| Formula | Symmetry | System | Functional | Remark | Initial slope dρ_H/dB of the ordinary Hall resistivity for B ∥ a at 295 K (negative if electron-like) [×10⁻¹⁰ m³/C] | 295 K low-field ordinary Hall coefficient (B along c, electrons negative, holes positive) [×10⁻¹⁰ m³/C] | Direction-averaged ordinary low-field Hall coefficient R<sub>H</sub> at 295 K (negative for electrons) [×10⁻¹⁰ m³/C] |
|---|---|---|---|---|---|---|---|
| tetragonal BaPd<sub>2</sub>P<sub>4</sub> | I4/mmm, no. 139 | r2SCAN structure | HSE06 + Boltzmann transport with a constant relaxation time | the same calculation in r2SCAN missed its lab check on Hall coefficients for a constant mean free path | -0.506 | 28.8 | 9.26 |